We ran DFT-PBEsol on orthorhombic ordered Sn$_{0.5}$Ge$_{0.5}$ (I2$_{1}$2$_{1}$2$_{1}$, #24) (ε$_{biax}$ = -0.8% in the (001) plane) and found that its first-shell Sn bond distance (max.) is 2.779 Å and its strain along the (001) plane normal is 0.748 %.
When PdSn (Pnma) is calculated with DFT-PBEsol, the first-shell Sn bond distance (max.) is 2.801 Å.
We ran DFT-PBE on monoclinic Si$_{7}$Ge$_{4}$Sn$_{3}$ (Cm, #8) (ε$_{biax}$ = +3.6% in the (010) plane) and found that its first-shell Sn bond distance (max.) is 2.882 Å and its strain along the (010) plane normal is -1.465 %.
When HfZr2SnS8 (C2/m) (-1.5% biaxial strain in the (001) plane) is calculated with DFT-PBE, the first-shell Sn bond distance (max.) is 2.606 Å and the strain along the (001) plane normal is 0.617 %.
When orthorhombic Sn$_{2}$Si (Imma, #74) is calculated with DFT-r2SCAN, the first-shell Sn bond distance (max.) is 2.786 Å.
We ran DFT-PBEsol on orthorhombic Pb$_{2}$HfSnO$_{6}$ (Pmm2, #25) (+1.6% axial strain in the [100] direction) and found that its first-shell Sn bond distance (max.) is 2.121 Å and its mean transverse normal strain is -0.386 %.
When orthorhombic WSnS$_{2}$Te$_{2}$ (Imm2, #44) (ε$_{biax}$ = -0.5% in the (100) plane) is calculated with DFT-PBEsol, the first-shell Sn bond distance (max.) is 3.077 Å and the strain along the (100) plane normal is 0.174 %.
We ran DFT-r2SCAN on monoclinic CdSn$_{2}$O$_{3}$ (C2/m, #12) (+2.4% axial strain in the [010] direction) and found that its first-shell Sn bond distance (max.) is 2.227 Å and its mean transverse normal strain is -0.556 %.
We ran DFT-PBEsol on monoclinic ordered Sn$_{0.75}$Ge$_{0.25}$O$_{2}$ (C2/m, #12) (ε$_{biax}$ = +1.5% in the (001) plane) and found that its first-shell Sn bond distance (max.) is 2.104 Å and its strain along the (001) plane normal is -1.835 %.
We ran DFT-PBEsol on orthorhombic Ca$_{2}$AgSn (Amm2, #38) (-0.8% axial strain in the [001] direction) and found that its first-shell Sn bond distance (max.) is 3.239 Å and its mean transverse normal strain is 0.347 %.
When monoclinic Sn$_{2}$OH$_{2}$ (C2/m, #12) (ε$_{biax}$ = -0.75% in the (010) plane) is calculated with rev-vdW-DF2, the first-shell Sn bond distance (max.) is 2.179 Å and the strain along the (010) plane normal is 0.184 %.
When monoclinic TiSn$_{3}$Se$_{8}$ (P2/m, #10) (ε$_{biax}$ = +2.25% in the (100) plane) is calculated with r²SCAN+D3(BJ), the first-shell Sn bond distance (max.) is 2.735 Å and the strain along the (100) plane normal is -2.645 %.
When SnGe2Se3 (C2/m) (+1.5% biaxial strain in the (010) plane) is calculated with DFT-PBE, the first-shell Sn bond distance (max.) is 3.154 Å and the strain along the (010) plane normal is -0.750 %.
When monoclinic Ge$_{9}$Sn$_{2}$Si (Cm, #8) (-0.75% axial strain in the [001] direction) is calculated with DFT (LDA), the first-shell Sn bond distance (max.) is 2.588 Å and the mean transverse normal strain is 0.181 %.
When Pb2TiSnO6 (Pmm2) (+1% biaxial strain in the (001) plane) is calculated with DFT-PBE, the first-shell Sn bond distance (max.) is 2.178 Å and the strain along the (001) plane normal is -1.639 %.
When β-SnSe (Cmcm) (-1.5% biaxial strain in the (010) plane) is calculated with rev-vdW-DF2, the first-shell Sn bond distance (max.) is 2.983 Å and the strain along the (010) plane normal is 0.445 %.
We ran DFT-PBE on orthorhombic TiSnS$_{4}$ (Imma, #74) (+1% axial strain in the [001] direction) and found that its first-shell Sn bond distance (max.) is 2.645 Å and its mean transverse normal strain is -0.280 %.
When orthorhombic SnWO$_{5}$ (Pmn2$_{1}$, #31) (-3% axial strain in the [100] direction) is calculated with DFT-PBE, the first-shell Sn bond distance (max.) is 2.140 Å and the mean transverse normal strain is 1.028 %.
When orthorhombic Ni$_{3}$AgCu$_{2}$Sn$_{2}$ (Cmmm, #65) (ε$_{biax}$ = +1.6% in the (100) plane) is calculated with DFT-PBE, the first-shell Sn bond distance (max.) is 2.919 Å and the strain along the (100) plane normal is -2.076 %.
We ran DFT-PBEsol on Sn2GeSiO8 (Cmmm) (-0.75% uniaxial strain along [010]) and found that its first-shell Sn bond distance (max.) is 2.062 Å and its mean transverse normal strain is 0.066 %.
When Cu3Ti-type Cu$_{3}$Sn (ε$_{biax}$ = +1.2% in the (001) plane) is calculated with DFT-PBEsol, the first-shell Sn bond distance (max.) is 2.760 Å and the strain along the (001) plane normal is -1.569 %.
We ran DFT-PBE on PdAuSn8 (C222) (+2% biaxial strain in the (001) plane) and found that its first-shell Sn bond distance (max.) is 3.138 Å and its strain along the (001) plane normal is -1.817 %.
We ran DFT-PBEsol on orthorhombic HfSn$_{2}$SiO$_{8}$ (Cmmm, #65) (ε$_{biax}$ = +1.5% in the (001) plane) and found that its first-shell Sn bond distance (max.) is 2.111 Å and its strain along the (001) plane normal is -0.884 %.
We ran DFT-r2SCAN on orthorhombic ordered Sn$_{0.1}$Ge$_{0.9}$ (Imm2, #44) and found that its first-shell Sn bond distance (max.) is 2.632 Å.
We ran DFT-PBEsol on SnSiGe2 (Pm) (+2% uniaxial strain along [001]) and found that its first-shell Sn bond distance (max.) is 2.662 Å and its mean transverse normal strain is -0.321 %.
When SiSn (Cm) (+1% biaxial strain in the (001) plane) is calculated with DFT-PBEsol, the first-shell Sn bond distance (max.) is 2.819 Å and the strain along the (001) plane normal is -0.784 %.
When orthorhombic ordered Sn$_{0.5}$Ge$_{0.5}$O$_{2}$ (Cmmm, #65) (ε$_{biax}$ = +2% in the (001) plane) is calculated with DFT-PBEsol, the first-shell Sn bond distance (max.) is 2.129 Å and the strain along the (001) plane normal is -1.284 %.
When SnSiO4 (Cmmm) (+0.75% biaxial strain in the (010) plane) is calculated with DFT-PBEsol, the first-shell Sn bond distance (max.) is 2.077 Å and the strain along the (010) plane normal is -0.168 %.
When orthorhombic Ba$_{3}$Ti$_{2}$SnO$_{9}$ (Pmm2, #25) is calculated with DFT-PBEsol, the first-shell Sn bond distance (max.) is 2.097 Å.
When orthorhombic GeSi$_{4}$C$_{4}$Sn (Imm2, #44) (ε$_{biax}$ = -1.5% in the (001) plane) is calculated with DFT-PBEsol, the first-shell Sn bond distance (max.) is 2.144 Å and the strain along the (001) plane normal is 1.168 %.
When orthorhombic SnSb (tin antimonide) (Pmna, #53) (ε$_{biax}$ = -1% in the (001) plane) is calculated with DFT-PBEsol, the first-shell Sn bond distance (max.) is 3.168 Å and the strain along the (001) plane normal is 1.186 %.
When monoclinic GeSn$_{3}$Si$_{2}$N$_{8}$ (C2, #5) (ε$_{biax}$ = +0.75% in the (001) plane) is calculated with DFT-PBEsol, the first-shell Sn bond distance (max.) is 2.073 Å and the strain along the (001) plane normal is -0.404 %.